First-principles data

HSE gives interstitial O in the Si<sub>2</sub>N<sub>2</sub>O/Si(001) interface region (1.8 Å deep in the Si from interface 2, bonds to 2 Si at charge 0 vs. 2 Si at charge -2) (remark: one site in one model; one charge is only metastable; this method missed its lab check) a thermodynamic transition level ε(0/-1) relative to the Si valence band maximum of 3.70 eV, an E<sub>CBM</sub>(Si) − ε(0/-1) of -2.58 eV, a (0/-1) charge transition level above the a-Si<sub>2</sub>N<sub>2</sub>O VBM of 5.49 eV, a trap depth below the conduction band of amorphous Si<sub>2</sub>N<sub>2</sub>O, 0/-1 transition of -0.48 eV, a thermodynamic transition level ε(0/-2) relative to the Si valence band maximum of 2.18 eV and an E<sub>CBM</sub>(Si) − ε(0/-2) of -1.06 eV.